Simulation summary

formula; space group; functional; remark; heat of formation [eV/atom]; experiment
Pb4CdTeSe4; #87; TM; doubtful: it includes the strain energy of another functional's geometry; -0.49; -
Ni4ZnAl3; #123; r²SCAN; -; -0.57; -
TiSb2O6F2; P-3; DFT-LDA; doubtful: it includes the strain energy of another functional's geometry; -2.06; -
BaZn2Si; R-3m; r²SCAN+rVV10; -; -0.19; -
Zn2Al3; R-3m; BLYP; -; -0.05; -
BeHg3Te4; I-42m; rVV10; -; -0.11; -
Cs4Sn3PbSb4; P3m1; HSE; -; -0.37; -
ordered AuAlS1.5Se0.5; #5; MACE-MPA-0+D3(BJ) (machine-learned potential); -; -0.61; -
Sr2IrPtIn4; #38; r²SCAN+rVV10; -; -0.66; -
Ru3Ir; P-6m2; HSE; doubtful: it includes the strain energy of another functional's geometry; -0.02; -
Cu3AuZn4; #123; LDA+SOC; doubtful: it includes the strain energy of another functional's geometry; -0.11; -
ordered Mg2Pd3Sb0.5As0.5; #12; r²SCAN; -; -0.62; -
Sn3S5Se; #156; r²SCAN+rVV10; doubtful: it includes the strain energy of another functional's geometry; -0.25; -
Pb2Si3; #166; PET-OMAD-S (machine-learned potential); -; 0.39; -
K2HgF5; #123; PET-MAD-S 1.6 (machine-learned potential); -; -2.13; -
PtNO2F6; Cmmm; TM; doubtful: it includes the strain energy of another functional's geometry; -0.98; -
Fr3TeS; #174; PET-MAD-S 1.6 (machine-learned potential); -; -1.08; -
Ti3Mo3Al2; #25; GGA-PBEsol; -; -0.24; -
ordered Zn0.5Cd0.5Se0.25S0.75; #1; r²SCAN; -; -0.79; -
Zr4Ta4ZnAu3; #107; r²SCAN; -; -0.29; -
Li5PSe; #123; r²SCAN; -; -1.01; -
half-Heusler MgPtSb; -; PET-OMAD-S (machine-learned potential); -; -0.69; -
Mo2Pt3Ag3; #38; r²SCAN; -; 0.24; -
NiSn; #63; optB88-vdW; doubtful: it includes the strain energy of another functional's geometry; -0.15; NiSn (phase not stated): formation enthalpy = -62.7 kJ/mol (298 K)